First-principles data

compound & case & theory & remark & result \\
\hline
Si(110), with one H on each top Si atom & etch step (*Si)(*SiH)2SiH + HBr(g) → (*Si)(*SiH)SiHBr + *SiH2 (HBr breaking the Si-Si chain bond), 1.25 nm² cell & transition-state theory on HSE06-D3(BJ)//r2SCAN+rVV10 & r2SCAN+rVV10 missed its lab check on barriers & decadic logarithm of the barrier-crossing frequency per vacant site in s⁻¹ from the gas at 1 Torr and 25 °C -22.3; decadic logarithm of the barrier-crossing frequency per vacant site in s⁻¹ from the gas at 1 Torr and 250 °C -11.3; decadic logarithm of the barrier-crossing frequency per vacant site in s⁻¹ from the gas at 1 Torr and 600 °C -5.4; log10(k/s⁻¹) for barrier crossing from the adsorbed state at 25 °C -15.9; log10(k/s⁻¹) for barrier crossing from the adsorbed state at 250 °C -3.9 \\
gas-phase reaction Mo(OiPr)4 → MoH(OiPr)3 + Me2CO & - & PBE0-D3(BJ) & a ground state's spin is unsure & transition-state imaginary wavenumber (magnitude) 312 cm-1; d(C-H) of the breaking bond in the transition state 1.833 angstrom; d(Mo-O) of the breaking bond in the transition state 2.202 angstrom; forming Mo-H bond length in the transition state 1.735 angstrom \\
non-crystalline SiC hydrogenated to 42 at.% H (cell formula Si40C44H60) & one CH4 molecule, at one cell's lowest site, centred 2.24 Å from the nearest atom of the undisturbed glass, closest contact H to H 2.03 Å & PBE0-D3(BJ) on r2SCAN+rVV10 geometries & not checked against measurements; the glass is a bond-switching model & binding energy of the dissolved species in the host (free gas as zero, negative if bound) 0.03 eV \\
fluorinated wurtzite ZnO(10-10), with 11.9 F per nm² & ligand transfer F* + CCl4 → Cl* + CFCl3, which hands Cl to a top Zn atom (originally bonded to 4 F and 1 O), 1.34 nm² cell & ωB97M-V//r2SCAN+rVV10 & not checked against measurements; the surface is metastable, as it has a lower form & energy change of reaction at infinite separation of reactants and products, using the lowest-energy form of the surface found -0.79 eV \\